DFT results

Task: estimate the band alignment (HSE06, as a correction to r2SCAN+rVV10) result for a (100) slab of tetragonal GeSi2O6 (#136) (against: GaAs) (remark: about 0.8 eV less on a face of like energy).
Answer: barrier for holes from GaAs by HSE06 at the most stable face 4.33 eV